Compound, Case, Theory, Remark, Result
"NO/Ni(111), clean surface", "molecular adsorption, coverage 1.20 nm⁻²", RPBE, the same calculation in r2SCAN+rVV10 missed its lab check, "adsorption energy, negative when adsorption is favourable -2.00 eV"
substitutional N_O defect at the (100) 180° domain wall of Pca2_1 Hf0.5Zr0.5O2, "with the tetragonal pattern reversed and the polar layers in register, cations ordered in planes that alternate along c, charge -1, defect at (0.25, 0.25, 0.25) of the non-polar parent's cell, 4-fold O site, one defect per 51 Å² of wall, wall moving with oxygen crossing the cation plane", HSE06 on r²SCAN+rVV10 geometries, "not checked against measurements; a lower state, in which the wall leaves or distant rows reverse, isn't counted; uncorrected for its images' field, which can attract the wall", "ΔE‡ of the domain-wall step through the defect, easier direction 0.035 eV; migration barrier for the domain-wall step through the defect, harder direction 0.177 eV"
amorphous InGaZnO4, "In atom (bonded to 6 O at 2.04 to 2.61 Å), quenched sample no. 5, free of defects", LAK on r²SCAN geometries, "such values missed their lab check, which had only other elements; a learned potential made the glass; the sign means little, as η is near 1", indium-115 quadrupolar coupling C_Q -266 MHz
(001)-oriented monoclinic HfO2 on amorphous SiO2, model's 23 O atoms bonded to two Hf and one Si in the amorphous SiO2 in a stack, PBEsol on HSE06 geometries, atoms' shifts narrowly missed their lab check; one small model of the interface; includes this model's interface dipole, mean initial-state O 1s binding-energy shift (relative to the mean line inside the monoclinic HfO2) 0.16 eV; lowest initial-state O 1s binding-energy shift (relative to the mean line inside the monoclinic HfO2) -0.34 eV; highest initial-state O 1s binding-energy shift (relative to the mean line inside the monoclinic HfO2) 0.72 eV
gaseous Mo(OH)2, name: dihydroxomolybdenum, PBE0-D3(BJ)//ωB97X-D3(BJ), -, "triplet–quintet electronic energy gap, E(triplet) − E(quintet) 0.68 eV"
reaction HCOCl(g) → CHCl(g) + O(g), -, ωB97M-V//ωB97X-D3(BJ), not checked against measurements; a ground state's spin is unsure, bond dissociation energy (BDE) at 0 K 7.73 eV
aqueous [GeF4-F]⁻, "starting structure, before any attack on the bond at the dash", ωB97M-V/SMD//B3LYP-D4, -, "Wiberg bond order between the central Ge and the leaving F 0.61; charge of the central Ge in Knizia's intrinsic atomic orbital scheme 1.98 e; IAO partial charge of the leaving fluorine atom -0.58 e; HOMO energy -12.819 eV; LUMO energy level (E_LUMO, potentially a diffuse state) 0.613 eV"
XeF2 adsorbed on bare Rh(111), "coverage 1.01 per nm², reacted: split into Xe (on Rh) and 2 × F (on Rh), 2 Xe-F bonds opened", r²SCAN+rVV10, -, change in nonlocal dispersion energy on adsorption -0.38 eV
gas-phase dissociation Mn(MeCp)(CO)3 → Mn(MeCp)(CO)2 + CO, -, r²SCAN-D4//ωB97X-D3(BJ), not checked against measurements; the double hybrid and the other functionals disagree; a ground state's spin is unsure, bond dissociation energy (BDE) at 0 K 2.45 eV
a regular Si-O bond near the interface of HfO2/SiO2 on Si0.75Ge0.25(001) strained to Si, "0.5 Å into the amorphous SiO2 from interface 1, the upper (001) face of Si0.75Ge0.25 against SiO2, total charge 0, reaction: Si-O + NH3 → Si-NH2 + H-O", r²SCAN+rVV10 + transition-state theory with a kT/h prefactor, one path at one site in one model; not checked against measurements, log10 of the forward rate constant (s⁻¹) from the ZPE-corrected barrier at 125 °C -24.7; log10 of the forward rate constant (s⁻¹) from the ZPE-corrected barrier at 400 °C -9.1
"Si(100)-p(2×2) + 6.8 Br/nm², adsorbed on the bare buckled-dimer surface", "reaction Br(g) → Br(surface), 1.18 nm² slab cell", RPBE//r²SCAN+rVV10, r2SCAN+rVV10 missed its lab check on metals, average ΔE of reaction over the coverage range from zero to the present coverage -3.03 eV
wurtzite Al0.75Sc0.25N doped with 4.17% Y on the cation sites, "unstressed single-domain crystal, disorder represented by a single Al34Sc12Y2N48 quasirandom cell", DFT (r2SCAN), the same calculation in r2SCAN+rVV10 missed its lab check, "piezoelectric strain coefficient d33 14.8 pm/V; piezoelectric strain coefficient d31 -5.6 pm/V; piezoelectric strain coefficient d15 -2.8 pm/V; d33,f of a substrate-clamped film along the c axis 8.96 pm/V"